Crystal; System; Method; Remark; Result
m-hafnium dioxide; Mg_Hf–v_O center, charge +1, spin 1/2, on the O site with 3 Hf at a mean 2.08 Å, about C1 symmetry, nucleus: O with 3 Hf at 2.04 to 2.17 Å, 2.58 Å from the atom with the most spin; DD-PBE0 on HSE06 geometries; "this charge is never the stable one; the sign means little, as η is near 1"; ¹⁷O quadrupole coupling constant 1.51 MHz
alpha-quartz silicon dioxide; Sn_Si–O_i center, charge +2, spin 1, about C1 symmetry, nucleus: O with 1 O at 1.22 Å and 1 Si at 1.92 Å, 1.22 Å from the atom with the most spin; r2SCAN on HSE06 geometries; -; "¹⁷O quadrupole coupling constant -10.2 MHz; site spin magnetisation (Voronoi-cell integration) 0.696 electrons"